First-principles data

NiAsO2 in P1, neutral O vacancy (site 2 of 4), 32-atom cell, from the pure elements / r²SCAN (remark: not the ground state) / defect formation energy 2.39 eV
PtPd9Bi2 in No. 123, neutral bismuth monovacancy (V_Bi), 24-atom simulation cell, with respect to the elemental phases / r²SCAN / defect formation energy 2.54 eV
ordered Sn0.25Ge0.75 in No. 12, neutral tin monovacancy (V_Sn) (next to 4 Ge), 32-atom cell, Sn-rich growth conditions / r²SCAN / defect formation energy 2.77 eV
MgCd5S6 in No. 156, neutral cadmium-on-magnesium antisite (Cd_Mg), 48-atom simulation cell, with respect to the elemental phases / HSE06 (remark: doubtful: it includes the strain energy of another functional's geometry) / defect formation energy 1.55 eV
Ca4Bi2Sb in I-42d, neutral Sb-on-Bi antisite, 28-atom cell, from the pure elements / SCAN (remark: doubtful: it includes the strain energy of another functional's geometry) / defect formation energy -0.28 eV
Hf2GaN in P63/mmc, neutral O interstitial, 32-atom cell, from the pure elements / r²SCAN (remark: doubtful) / defect formation energy -3.09 eV
MgAl2Se4 in P-42m, neutral Se-on-Mg antisite, 28-atom cell, from the pure elements / rev-vdW-DF2 (remark: doubtful: it includes the strain energy of another functional's geometry) / defect formation energy 3.88 eV
Sb2SeTe2 in No. 2, neutral antimony monovacancy (V_Sb) (next to 2 Se and 4 Te), 30-atom simulation cell, with respect to the elemental phases / r²SCAN+D3(BJ) (remark: doubtful: it includes the strain energy of another functional's geometry) / defect formation energy 1.43 eV
YRhPt2 in No. 123, neutral yttrium monovacancy (V_Y), 32-atom simulation cell, with respect to the elemental phases / GGA-PBEsol / defect formation energy 5.37 eV
Pt3TeSSe4 in No. 156, neutral tellurium-on-selenium antisite (Te_Se) (site 4 of 4), 36-atom simulation cell, with respect to the elemental phases / r²SCAN+D3(BJ) / defect formation energy 0.04 eV
MgHfPtZn in No. 216, neutral hafnium-on-platinum antisite (Hf_Pt), 32-atom simulation cell, with respect to the elemental phases / GGA-PBEsol / defect formation energy 4.29 eV
Sc3Hf2ZrN6 in No. 12, neutral scandium monovacancy (V_Sc) (site 1 of 2), 36-atom simulation cell, with respect to the elemental phases / HSE06 (remark: doubtful: it includes the strain energy of another functional's geometry) / defect formation energy 3.84 eV
Nb3WSi2C6 in No. 156, neutral carbon monovacancy (V_C) (site 1 of 6), 36-atom simulation cell, with respect to the elemental phases / PET-MAD-S 1.6 (machine-learned potential) / defect formation energy 2.18 eV
Zn3GaAlN4 in Cc, neutral Zn-on-Ga antisite, 36-atom cell, from the pure elements / SevenNet-l3i5+D3(BJ) (machine-learned potential) / defect formation energy 1.77 eV
Si2Se, neutral selenium-on-silicon antisite (Se_Si) (next to 2 Se and 2 Si) in a sheet, 24-atom cell, Se-rich growth conditions / HSE06 / defect formation energy 1.93 eV
ordered IrGa0.75Al0.25 in No. 123, neutral aluminum-on-gallium antisite (Al_Ga) (site 2 of 2), 32-atom simulation cell, with respect to the elemental phases / MS-PBEl (remark: doubtful: it includes the strain energy of another functional's geometry) / defect formation energy -1.12 eV
In3Ga5P8 in Pmm2, neutral P vacancy (site 4 of 6), 32-atom cell, from the pure elements / GGA-PBEsol / defect formation energy 3.15 eV
Pd2NiZn in No. 225, neutral nickel-on-palladium antisite (Ni_Pd), 32-atom simulation cell, with respect to the elemental phases / r²SCAN+rVV10 (remark: doubtful: the cells may be in different spin or electronic states, so their differences needn't come from the stated change) / defect formation energy 0.50 eV
Zr2Ti3NbN6 in No. 6, neutral zirconium monovacancy (V_Zr) (site 2 of 2), 24-atom simulation cell, with respect to the elemental phases / rev-vdW-DF2 (remark: doubtful: it includes the strain energy of another functional's geometry) / defect formation energy 3.48 eV
SrIrRhO6 in No. 149, neutral native strontium interstitial (Sr_i), 27-atom simulation cell, with respect to the elemental phases / GGA-PBEsol (remark: doubtful) / defect formation energy -2.71 eV
Pb8S5Se3 in Pmm2, neutral Se interstitial, 32-atom cell, from the pure elements / MS2 (remark: doubtful: it includes the strain energy of another functional's geometry) / defect formation energy 1.42 eV
La2BiTe in No. 141, neutral native lanthanum interstitial (La_i), 32-atom simulation cell, with respect to the elemental phases / r²SCAN+SOC (remark: doubtful: it includes the strain energy of another functional's geometry) / defect formation energy 3.96 eV
ordered In0.75Ga0.25P0.75As0.25 in No. 38, neutral gallium-on-arsenic antisite (Ga_As), 32-atom simulation cell, with respect to the elemental phases / r²SCAN / defect formation energy 2.22 eV
ordered Cd0.4Zn0.6S0.6Se0.4 in No. 44, neutral selenium monovacancy (V_Se) (next to 4 Zn), 30-atom simulation cell, with respect to the elemental phases / PBEsol+D3 (remark: doubtful: it includes the strain energy of another functional's geometry) / defect formation energy 4.14 eV
SnSi2Ge3 in No. 25, neutral silicon monovacancy (V_Si) (next to 2 Si and 2 Sn), 24-atom simulation cell, with respect to the elemental phases / r²SCAN+SOC / defect formation energy 2.40 eV
La2PTe in R-3m, neutral Te vacancy, 28-atom cell, from the pure elements / r²SCAN+SOC (remark: doubtful: it includes the strain energy of another functional's geometry) / defect formation energy 4.40 eV
La2YSn in No. 123, neutral yttrium monovacancy (V_Y), 32-atom simulation cell, with respect to the elemental phases / HSE06 (remark: doubtful: it includes the strain energy of another functional's geometry) / defect formation energy 1.07 eV
Ti2AlN in No. 160, neutral native aluminum interstitial (Al_i), 28-atom simulation cell, with respect to the elemental phases / MS-B86bl (remark: doubtful: it includes the strain energy of another functional's geometry) / defect formation energy 2.16 eV
Ag2CdSiSeTe3 in Cm, neutral Te-on-Se antisite, 32-atom cell, from the pure elements / LDA (remark: doubtful: it includes the strain energy of another functional's geometry) / defect formation energy 0.17 eV
Hf5Ru6Sn in No. 71, neutral ruthenium monovacancy (V_Ru) (14-fold site), 24-atom simulation cell, with respect to the elemental phases / HSE06 (remark: doubtful: it includes the strain energy of another functional's geometry) / defect formation energy 2.83 eV
zinc tin trioxide in No. 30, neutral oxygen monovacancy (V_O) (site 2 of 4), 40-atom simulation cell, with respect to the elemental phases / MACE-MPA-0+D3(BJ) (machine-learned potential) / defect formation energy 4.06 eV
In2PBi in No. 122, neutral indium monovacancy (V_In), 32-atom simulation cell, with respect to the elemental phases / r²SCAN (remark: doubtful) / defect formation energy 2.60 eV